Computed values

GaPO3Se in P1, No. 1 / r²SCAN / shear modulus 21.0 GPa / Young's modulus 50.7 GPa / Poisson ratio 0.20 / density 3.55 g/cm³ / hydrostatic bulk modulus 26.9 GPa / universal anisotropy index 1.5